Calculated properties

| Crystal | Space group | Theory | Result |
|---|---|---|---|
| InAsO4 | I4_1/amd | GGA-PBEsol | single-crystal elastic constant C13 115.7 GPa; single-crystal elastic constant C33 350.9 GPa; single-crystal elastic constant C44 60.25 GPa; Poisson's ratio (Hill) 0.326; polycrystalline longitudinal sound velocity 6.117 km s⁻¹; polycrystalline shear wave velocity 3.109 km s⁻¹ |
| Cd3Zn2Te5 | I-4m2 | GGA-PBEsol | single-crystal elastic constant C13 37.53 GPa; single-crystal elastic constant C33 60.03 GPa; single-crystal elastic constant C44 23.16 GPa; Poisson's ratio (Hill) 0.330; polycrystalline longitudinal sound velocity 3.403 km s⁻¹; polycrystalline shear wave velocity 1.716 km s⁻¹ |
| Fe5Pt3Pd2 | P4/mmm | r²SCAN | single-crystal elastic constant C13 155.5 GPa; single-crystal elastic constant C33 295.4 GPa; single-crystal elastic constant C44 101.9 GPa; max. atomic spin moment ms 3.291 Bohr magnetons; Poisson's ratio (Hill) 0.312; polycrystalline longitudinal sound velocity 4.939 km s⁻¹ |
| SrMnNiGe2 | I-4m2 | r²SCAN | single-crystal elastic constant C13 47.82 GPa; single-crystal elastic constant C33 106.0 GPa; single-crystal elastic constant C44 50.96 GPa; max. atomic spin moment ms 3.624 Bohr magnetons; Poisson's ratio (Hill) 0.242; polycrystalline longitudinal sound velocity 4.650 km s⁻¹ |